DFT results

| Crystal | Case | Functional | Remark | Result |
|---|---|---|---|---|
| three-Ga-backed N dangling-bond trap near the Al2O3-on-GaN(0001) interface | 1.1 Å into the GaN from interface 2, the N face, (000-1), of GaN against Al2O3, total charge 0, reaction: among the atoms of N• + H2, a step that breaks N-H and forms N-H | r2SCAN + harmonic transition-state theory | one path at one site in one model; a more direct path may be much lower; only H's modes are counted; no tunnelling; not checked against measurements | forward H/D kinetic isotope effect at 125 °C 1.0; forward H/D kinetic isotope effect at 400 °C 1.1; reverse H/D kinetic isotope effect at 125 °C 1.0; reverse H/D kinetic isotope effect at 400 °C 1.1 |
| gaseous RuOF2 | - | PBE0-D3(BJ) | a ground state's spin is unsure | energy of the triplet relative to the singlet 1.6 kJ/mol |
| hydroxyl-terminated β-Ga2O3(010), 5.8 terminal OH and 5.8 bridging OH per nm² | reaction O-H* + GaMe3 → O-GaMe2* + CH4 (first ligand exchange), A = 1.37 nm² per surface cell | transition-state theory on ωB97M-V//r2SCAN+rVV10 | r2SCAN+rVV10 missed its lab check on barriers | log10 of the reaction rate per free site in s⁻¹ from the gas at 1 Torr and 100 °C 1.5; log10 of the reaction rate per free site in s⁻¹ from the gas at 1 Torr and 200 °C 1.0; log10 of the reaction rate per free site in s⁻¹ from the gas at 1 Torr and 300 °C 0.8; log10 of the reaction rate per free site in s⁻¹ from the gas at 1 Torr and 400 °C 0.6; log10 of the rate constant in s⁻¹ from the adsorbed state at 100 °C 1.6; log10 of the rate constant in s⁻¹ from the adsorbed state at 200 °C 4.0 |
| cyclo[CH(SiI2)CHCHCHCH]* → Cp* + SiI2* on Ni-terminated δ-Ni2Si(100) (* = adsorbed, axes b < a < c) | - | r2SCAN+rVV10//rev-vdW-DF2 | the same calculation in rev-vdW-DF2 missed its lab check | activation energy (Ea) relative to the adsorbed reactant state 1.68 eV |
| the reaction CHCHCHCHCHCHCC* → CHCHCHCC* + CHCHCH* on Cu(111) | - | r2SCAN+rVV10//rev-vdW-DF2 | the same calculation in rev-vdW-DF2 missed its lab check | activation energy (Ea) relative to the adsorbed reactant state 1.51 eV |
| CF on Ir(111) bearing a (2×2) quarter layer of O at fcc sites | 0.98 intact molecules per nm² | vdW-DF2 | at best metastable, as a reacted form is lower in r2SCAN+rVV10; a bond of the surface opens | min. d(C–O), adsorbate C to surface O 1.24 Å |
| surface reaction CCHCHC_ads → CCHCC_ads + H_ads on single-crystal Rh(211) | - | RPBE//rev-vdW-DF2 | - | activation energy (Ea) relative to the adsorbed reactant state 1.31 eV |
| α-cristobalite SiO2(101) with 4.9 single silanols per nm² | surface O atom (bonded to Si, and to Si of the adsorbate; 0.3 Å below the adsorbate-free surface's top heavy atom) beside the adsorbed product of the step O-H* + SiMe3Cl → O-SiMe3* + HCl, coverage 0.61 per nm² | HSE06 ΔSCF on r2SCAN+rVV10 geometries | its lab check passed, but had no case like this; the product may have lower forms | binding energy Eb of the oxygen 1s level with respect to the vacuum level of the surface without adsorbates (calibrated to one measured line) 537.36 eV; O 1s binding energy shift relative to the substrate peak -0.59 eV |
| NH3 adsorbed on Ru(0001) precovered with 1.3 dmbd per nm² | 1.59 nm² cell, dmbd: 2,3-dimethylbutadiene | optB88-vdW//rev-vdW-DF2 | the same calculation in rev-vdW-DF2 missed its lab check on clean surfaces; the clean surface's cell may differ in width | change in adsorption energy relative to the clean surface (positive = weaker binding) 0.26 eV |
| a-InGaZnO4 | O atom (bonded to 2 In, 1 Ga and 1 Zn; 2.91 Å from the defect) at an O vacancy (charge 0; the missing O was bonded to 1 In and 3 Zn; nearest metals Zn at 1.7 Å, Zn at 1.9 Å, In at 2.0 Å, Zn at 2.5 Å and Ga at 3.5 Å) | DFT (r2SCAN) | not checked against measurements; a learned potential made the glass; it may ionize in a larger cell; with the core hole its sign may differ | initial-state O 1s core-level binding energy shift relative to the O average in the defect-free film -0.03 eV; defect-induced initial-state shift in the O 1s binding energy of the same atom -0.11 eV |
| amorphous phase of In-Ga-Zn-O with 4:2:3 cation stoichiometry | O atom (bonded to 2 In, 1 Ga and 1 Zn; to 2 In, 2 Ga and 1 Zn without the defect; 2.37 Å from the defect) at an O vacancy (charge +2; the missing O was bonded to 2 In and 1 Ga; nearest metals In at 2.3 Å, In at 2.3 Å, Ga at 2.4 Å, Zn at 2.6 Å and Zn at 3.4 Å) | HSE06 on r2SCAN geometries | such values missed their lab check; a learned potential made the glass | oxygen-17 quadrupolar coupling C_Q -3.25 MHz |
| CH2NH surface species on tetragonal MoSi2(110) with Mo and Si in the outermost layer | - | RPBE//rev-vdW-DF2 | the same calculation in rev-vdW-DF2 missed its lab check | adsorption energy E_ads (negative = bound) -1.24 eV; ΔEf (vs. CH4(g), NH3(g), H2(g)) 1.22 eV |